Simulation summary

* triclinic Ag2Cu4FO7 in P1, triclinic, intermediate defect pair: PBEsol near-Fermi-level density of states (DOS, window half-width ≈ 0.4 eV) 0.475 states/eV per atom, pairwise interaction energy ΔE_int (positive = repulsive) -0.105 eV
* orthorhombic Mo2S8TiW in Pmm2, orthorhombic, Re_{Mo} defect (site 2 of 2), 1 out of 4: MS0 near-Fermi-level density of states (DOS, window half-width ≈ 0.4 eV) 0.205 states/eV per atom
* trigonal AlGe2MgY in P3m1, trigonal, Li_{Mg} defect, 11.1% Li-doped: HSE06 near-Fermi-level density of states (DOS, window half-width ≈ 0.4 eV) 0.112 states/eV per atom
* tetragonal AlGa3La2Pt4 in P-4m2, tetragonal, Pt_{Ga}^0 defect (4-fold site), 30-atom supercell: r2SCAN+rVV10 near-Fermi-level density of states (DOS, window half-width ≈ 0.4 eV) 0.588 states/eV per atom
* WAl5 in P6322: r²SCAN near-Fermi-level density of states (DOS, window half-width ≈ 0.4 eV) 0.163 states/eV per atom
* trigonal IrRu2Sc3 in P-3m1, trigonal: HSE06 near-Fermi-level density of states (DOS, window half-width ≈ 0.4 eV) 0.423 states/eV per atom
* monoclinic C5OZr6 in C2/m, monoclinic, V_{C}^0 defect (site 2 of 3), 36-atom supercell: TM near-Fermi-level density of states (DOS, window half-width ≈ 0.4 eV) 0.235 states/eV per atom
* CaRhCu4 in F-43m, neutral Ca vacancy, 24-atom cell: PBEsol near-Fermi-level density of states (DOS, window half-width ≈ 0.4 eV) 0.446 states/eV per atom